Computed values

PtAuAl₄ in P4/mmm was studied in rMS-RPBEl (remark: doubtful: the cell and its end members may not have kept one structure), where its enthalpy of mixing ΔH_mix from the Fm-3m end members AuAl₂ and PtAl₂ equals 1.358 meV/atom.